PET-OMat-S (machine-learned potential) gives AlGa6N3P4 (R3m, No. 160) an isotropic shear modulus μ (Hill approximation) of 55.45 GPa, a modulus of elasticity (Hill average) of 138.8 GPa, an elastic modulus C11 of 163.1 GPa, an elastic modulus C12 of 51.40 GPa, an elastic modulus C13 of 47.94 GPa and an elastic modulus C33 of 222.3 GPa. SG4 predicts that In4Ga2P3As3 (P-4m2) has a lowest q = 0 optical phonon frequency ν_opt (minus sign if imaginary) of 38.91 1/cm. HSE06 gives Mo8Cr2Ta (C2/m, No. 12) a theoretical electronic band gap of 0.0 eV. AM05+U gives Cs2Li2NiPdSe4 (Pmm2) a conduction-band effective mass of 0.65 m_0. SCAN gives WAs (Cmcm) (+1.5% biaxial strain in the (001) plane) a density of states within about 0.4 eV of the Fermi energy of 0.516 states/eV per atom. GW (G₀W₀@HSE06) gives CaSr4Te5 (R-3m, No. 166) (same cell size and shape as Ba4CaTe5) a theoretical electronic band gap of 3.1 eV. optPBE-vdW predicts that GaZr4Si (I422, No. 97) (pressurized to 3 GPa) has a volume of 20 Å3/atom. r2SCAN predicts that CdMg5 (Amm2, No. 38) (remark: doubtful) has a density of states within about 0.2 eV of the Fermi energy of 0.307 states/eV per atom.